Calculated properties

1. gaseous MnCp, name: (cyclopentadienyl)manganese: ωB97M-V without VV10//ωB97X-D3(BJ) (remark: not checked against measurements) rotationally averaged electronic polarisability in the static limit 14.3 Å³
2. gaseous Ru(NH2)3, name: triamidoruthenium: ωB97M-V without VV10//ωB97X-D3(BJ) (remark: not checked against measurements) rotationally averaged electronic polarisability in the static limit 10.5 Å³